hybrid DFT (HSE06) run on tetragonal ordered AlSb0.5As0.5 (space group P-4m2), interstitial carbon, alloy with ordered site occupancies finished: shortest C–As bond length, q = +1 = 1.82 angstrom, shortest C–As bond length, q = 0 = 1.83 angstrom, shortest C–As bond length, q = -1 = 1.91 angstrom